Compound & System & Theory & Remark & O 1s binding energy shift in the initial-state approximation, relative to the O mean in the pristine film [eV] & Defect-induced initial-state shift in the O 1s binding energy of the same atom [eV] \\
\hline
a-InGaZnO$_4$ (cooling rate 3 K/ps) & O atom (bonded to 1 In and 2 Zn; 3.78 Å from the defect) at an O vacancy holding one H (charge -1; as H on metal; the missing O was bonded to 1 In and 2 Ga; nearest metals Ga at 1.6 Å, In at 1.6 Å, Ga at 2.2 Å, In at 3.1 Å and Ga at 3.6 Å) & r²SCAN & not checked against measurements; a learned potential made the glass; metals trap two of the electrons, and in HSE06 such forms are almost never as stable as charge +1; without the cell's charged background, about 0.2 eV higher per unit of positive charge; with the core hole its sign may differ & -0.50 & -0.23 \\